First-principles data

Q: What does HSE06@PBE give for W2MoO9 [Cmmm] (+2.4% uniaxial strain along [010], other dimensions held)?
A: The calculated E_gap is 1.8 eV.

Q: What does PBEsol give for ordered Ta0.5Nb0.5C [P-6, hexagonal] (biaxial ε_∥ = -2.4%, (0001) plane) (remark: doubtful: the cell may not be fully relaxed)?
A: The DOS near E_F (about ±0.4 eV) is 0.485 states/eV per atom, the strain energy per atom is 17.81 meV/atom and the mean in-plane stress σ_∥ (positive = tensile) is -9.900 GPa.

Task: estimate the rigid-ion Morse (force field) result for MgZn5O6 [P3m1, trigonal] (biaxial ε_∥ = -0.8%, (10-10) plane).
Answer: strain energy per atom 0.688 meV/atom and mean in-plane stress σ_∥ (positive = tensile) -1.165 GPa

Q: What does SevenNet-0 (machine-learned potential) give for KBaI2Br [P4/mmm, tetragonal]?
A: The average volume per atom is 55 Å³/atom.

Task: estimate the PBE result for MoN [I4/mmm, tetragonal] (remark: doubtful: it includes the strain energy of another functional's geometry).
Answer: total energy with respect to the NiAs structure type 249.6 meV/atom

Task: estimate the LAK result for RuMoNiSi6 [I4mm, tetragonal] (at 4.5 GPa).
Answer: DOS near E_F (about ±0.2 eV) 0.319 states/eV per atom

Task: estimate the MACE-MPA-0 (machine-learned potential) result for ZrVN [Pmn21].
Answer: bulk elastic modulus 181 GPa

Task: estimate the SevenNet-0 (machine-learned potential) result for Li2CS3 [C2/m] (remark: without LO-TO splitting).
Answer: top zone-centre optical mode 783 cm^-1

Task: estimate the PBEsol result for an ultrathin sheet of In2PBr (+2.4% in-plane biaxial strain).
Answer: E_vac − E_CBM 5.5 eV

Task: estimate the PBEsol result for CoNi3Ge2Si2 [Pm, monoclinic].
Answer: unit-cell parameter a 5.238 Å, unit-cell edge length b 3.299 Å, c lattice constant 5.717 Å, density 7.336 g/cc, nearest-neighbor distance averaged over all atoms 2.282 Å and conventional unit cell angle β 90.03 deg

Q: What does PBE give for 8H-ZnS?
A: The unit-cell parameter a is 3.851 Å, the c lattice constant is 25.18 Å, the density is 4.002 g/cc and the nearest-neighbor distance averaged over all atoms is 2.359 Å.
In the lab, it shows a = 3.82, c = 24.96 Å (8H). In the lab, ZnS (phase not stated) shows a density of 4.08 g/cm³ (CVD material).

Q: What does PBEsol give for ordered Sc0.25Ga0.25Al0.5N [P-42m, tetragonal]?
A: The bulk elastic modulus is 180 GPa.

Q: What does PBEsol give for CdZn6Se3Te4 [R3m] (+3% biaxial strain in the (0001) plane)?
A: The calculated E_gap is 0.2 eV.

Task: estimate the PBEsol result for Cs2MnF4 [I4/mmm, tetragonal] (at 2 GPa).
Answer: unit-cell parameter a 4.259 Å, c lattice constant 14.24 Å, density 5.100 g/cc, nearest-neighbor distance averaged over all atoms 2.333 Å and mean distance between the manganese site and the 6 closest atoms 2.112 Å
Measurements on Cs2MnF4 (tetragonal, high-temperature form, I4/mmm) at ambient pressure find a = 4.31, c = 14.63 Å (X-ray powder diffraction).

Q: What does PW91 give for ordered PtCd0.5Zn0.5 [P4/mmm, tetragonal]?
A: The DOS near E_F (about ±0.2 eV) is 0.223 states/eV per atom and the mean Fermi velocity ⟨v_F⟩ is 10.72 10⁵ m/s.

Q: What does PBE+D3(BJ) give for WVS4 [P-6m2] (-0.5% uniaxial strain along [1-100])?
A: The DOS near E_F (about ±0.2 eV) is 0.310 states/eV per atom, the spin polarization near the Fermi level is -35.52 %, the maximum site-projected spin moment is 0.684 μB, the strain energy per atom is 0.313 meV/atom and the uniaxial stress σ (positive in tension) is -1.046 GPa.

Q: What does WC give for KCdSb [P4/nmm, tetragonal] (+3% biaxial strain in (001), no Poisson relaxation) (remark: doubtful)?
A: The strain energy per atom is 11.26 meV/atom.

Q: What does PBEsol give for Ba2NiCl4I2 [I4/mmm] (remark: doubtful)?
A: The electron effective mass is 1.13 m0.

Task: estimate the PET-MAD-S 1.6 (machine-learned potential) result for β-Si3N4 [P63/m, hexagonal] (biaxial ε_∥ = -0.75%, (0001) plane).
Answer: strain energy per atom 1.986 meV/atom and mean in-plane stress σ_∥ (positive = tensile) -4.117 GPa

Q: What does PET-OMat-S+D3(BJ) (machine-learned potential) give for ordered In0.5Ga0.25Al0.25N [Pc, monoclinic] (biaxial ε_∥ = -1.6%, (001) plane)?
A: The strain energy per atom is 7.289 meV/atom and the mean in-plane stress σ_∥ (positive = tensile) is -5.757 GPa.

Task: estimate the SevenNet-0 (machine-learned potential) result for NiFe [Fmmm] (+2% uniaxial strain along [100]).
Answer: strain energy per atom 1.646 meV/atom and uniaxial stress σ (positive in tension) 2.235 GPa

Task: estimate the LDA (VWN) result for an ultrathin sheet of WS2 (+1.5% in-plane biaxial strain).
Answer: calculated minimum direct band gap 1.595 eV

Q: What does r²SCAN give for Sn5Ge7 [C2, monoclinic] (biaxial ε_∥ = +3%, (010) plane)?
A: The distance from Sn to its farthest first-shell neighbor is 2.919 Å and the lattice strain Δd/d_0 of the (010) planes is -1.891 %.

Task: estimate the MACE-MPA-0 (machine-learned potential) result for TaHfSi2 [R-3m, rhombohedral].
Answer: lowest zone-center optical phonon frequency (negative if imaginary) 98.42 cm^-1